DFT results

crystal & symmetry & system & method & Bader charge of the Si atom in charge state +1 [e] & Bader charge of the Si atom in charge state -1 [e] \\
\hline
ordered In0.25Al0.75As & P-43m, #215 & silicon atom occupying an aluminum lattice site (SiAl), ordered phase of the alloy & DFT (r2SCAN) & 1.18 & 0.55 \\